First-principles data

Formula	System	Method	Remark	Result
TS1 for aqueous H2O2 oxidation of the Si-Si bond in the silicon cluster Si(SiH3)F2-SiH3	4 further explicit waters, etchant at 1 mol/L, multistep oxidation; at this point: Si-O forms and H transfer	ωB97M-V/SMD//B3LYP-D4	-	Wiberg bond index of the Si–Si bond to the leaving group 0.91; partial charge on the central Si from IAO population analysis 1.16 e; IAO atomic charge on the departing Si atom 0.31 e; Wiberg bond index (WBI) for the incipient Si–O bond 0.37
(001)-oriented polar orthorhombic HfO2 (space group Pca2_1) between short-circuited titanium-terminated TiN(111) electrodes	8 cation planes thick, rock-salt TiN strained to fit the film, abrupt single-domain model, polarization counted from cubic fluorite, with 1/2 O added and 1/2 H added for each outermost cation at its top interface, polarized toward the top interface	PBEsol with a finer k-mesh on r2SCAN+rVV10 geometries	the same calculation in HSE06 missed its lab check	electron barrier height for polarization directed away from the interface 0.93 eV; electron barrier height for polarization directed toward the interface 1.02 eV; p-type SBH (polarization away from the interface) 3.46 eV; p-type Schottky barrier with polarisation pointing towards the interface 3.37 eV
AgCl(100) surface	reaction Ag* + Cl* + Hhfac(g) → Ag(hfac)* + HCl(g) at a top Ag atom (originally bonded to 4 Cl), surface unit cell of 1.81 nm²	ωB97M-V//r2SCAN+rVV10	not checked against measurements; includes a rearrangement of the surface; the whole slab distorted, so it may not be the real surface	ligand-uptake reaction energy 1.03 eV
atomic Cl adsorbed on Si-terminated Mo3Si(110) precovered with 8.9 C per nm²	1.35 nm² cell	optB88-vdW//rev-vdW-DF2	the same calculation in rev-vdW-DF2 missed its lab check on clean surfaces; the surface itself rearranges; may include a further rebuilding of the surface	E_ads (negative if bound) -3.70 eV; E_ads − E_ads(clean surface), positive if weaker -0.39 eV